Computed values

Task: estimate the DFT-LDA result for the Al₄CoIrRh₂(10-10) surface (R-3m) (6.0-Å-thick slab).
Answer: electronic DOS in a window of about ±0.2 eV centered on the Fermi energy 0.587 states/eV per atom, spin polarization P close to the Fermi level -13.44 % and maximum spin magnetic moment on a single atom 0.620 μB

Task: estimate the HSE result for the (110) surface of MnCo2Al (Fm-3m) (8.0 Å film).
Answer: calculated E_gap 0.00 eV

Task: estimate the GGA-PBEsol result for PoSn (F-43m).
Answer: volume per atom 46.5 Å^3/atom

Task: estimate the r²SCAN result for a neutral native Pb interstitial (Pbᵢ) in ordered PbS₀.₈₇₅Se₀.₁₂₅ (Cmmm) (32-atom supercell, elemental reference states) (remark: doubtful: it includes the strain energy of another functional's geometry).
Answer: defect formation energy 3.57 eV

Q: What does r²SCAN give for a (010)-oriented film of BiMg₅Rh₆ (≈13-Å-thick layer, film plane {110} in the underlying cubic frame, outermost Mg exchanged for Li)?
A: The vacuum work function is 4.09 eV.

Task: estimate the AM05 result for the H₂PdRb₂(001) surface (I4/mmm) (6.3-Å-thick slab).
Answer: VBM depth below vacuum 1.52 eV

Task: estimate the GGA-PBEsol result for the (001) surface of TiPd2 (I4/mmm) (12.9 Å film).
Answer: calculated E_gap 0.00 eV

Q: What does r²SCAN+SOC give for a neutral Sb vacancy (V_Sb) (8-fold site) in Sb₂SrZn (P4/nmm) (32-atom supercell)?
A: The electronic DOS in a window of about ±0.4 eV centered on the Fermi energy is 0.218 states/eV per atom.